monoclinic GaAlO3 (C2/m), (001) biaxial strain, ε = -3% / PET-OMat-S (machine-learned potential) / volume per atom: 10.0 A^3/atom
orthorhombic FePt3Ni2 (Pmmm), (001) biaxial strain, ε = +1% / EAM (force field) / strain energy Es: 2.127 meV atom⁻¹ / average in-plane normal stress (+ tensile, − compressive): 2.694 GPa